4H-silicon carbide, substitutional beryllium impurity at the silicon site paired with a substitutional aluminum impurity at the silicon site, lowest-energy configuration for each charge state by DFT-r2SCAN (remark: the spin is unsure; not checked against measurements) => lowest principal value of the elastic dipole (positive if it expands the crystal) (charge 0) -2.3 eV, middle principal value of the elastic dipole (positive if it expands the crystal) (charge 0) 4.8 eV, highest principal value of the elastic dipole (positive if it expands the crystal) (charge 0) 7.9 eV
niobium disilicide (NbSi$_{2}$) (P6$_{2}$22, No. 180), antimony diffusion by exchange with a vacancy, occupying the Si lattice site, associated with a missing Si atom by RPBE on r2SCAN geometries (remark: not checked against measurements) => solute-vacancy binding energy (positive if they attract) 0.64 eV